DFT results

With HISS+SOC, we obtain for Sn2GeSi5 [P3m1] (remark: doubtful) a theoretical energy band gap of 0.43 eV.

With B1WC, we obtain for CdHgZn₂Se₄ [Cm] (+1% strain applied along the [100] axis) a theoretical min. direct gap of 1.190 eV.

Calculations on VFe4 [I4/mmm] with PBEsol (remark: doubtful) yield a mean density of states in a window of roughly ±0.2 eV centred on E_F of 0.718 states/eV per atom, a degree of spin polarisation around E_F of 24.65 %, a Voigt–Reuss–Hill shear modulus of 99.61 GPa, a Hill-averaged Young's modulus of 258.3 GPa, a c11 of 323.7 GPa and a c12 of 168.4 GPa.

Calculations on CoNi3Al8 [Pm-3m] with PET-OMat-S (machine-learned potential) yield a ΔH_f of -0.41 eV/atom.